Simulation summary

[r2SCAN+D4+SOC] delafossite copper indium oxide, +2.4% shear deformation between [0001] and [1-100]: E_strain = 0.439 meV atom⁻¹, τ = 0.431 GPa